Calculated properties

* Li3BC2 in #12: vdW-DF-cx mean atomic volume 9.7 Å³/atom
* K3Na2LiAsP17 in #1: HSE06 calculated Eg 2.28 eV